Calculated properties

At the PET-OMat-S (machine-learned potential) level, Cr2 Mn3 V1 [P4/mmm, no. 123] shows an energy of formation of -0.08 eV/atom. At the PET-OMAD-S (machine-learned potential) level, As1 P5 Y6 [C2/m, no. 12] shows an energy of formation of -1.67 eV/atom. At the r2SCAN level, Ag2 Ca1 Ga2 [P4/nmm, no. 129] (remark: doubtful: it includes the strain energy of another functional's geometry) shows an energy of formation of -0.29 eV/atom. According to PET-MAD-S 1.6 (machine-learned potential), Pb1 Se6 Sn5 [C2/m, no. 12] has an energy of formation of -0.46 eV/atom. According to r2SCAN, Fe1 Pt6 V2 [P-62m, no. 189] (remark: not the ground state) has an energy of formation of -0.43 eV/atom. According to SOGGA, RuRhZnSn [F-43m] (remark: doubtful: it includes the strain energy of another functional's geometry) has an energy of formation of -0.34 eV/atom. According to HSE06+D3(BJ), a nanosheet of ordered Ga2S1.5Te1.5 [Cm, no. 8] (1L) (remark: doubtful: it includes the strain energy of another functional's geometry) has an energy of formation of -0.39 eV/atom. At the r2SCAN+D3(BJ)-ATM level, Ag2 Ca1 Mg5 [Immm, no. 71] shows an energy of formation of -0.13 eV/atom.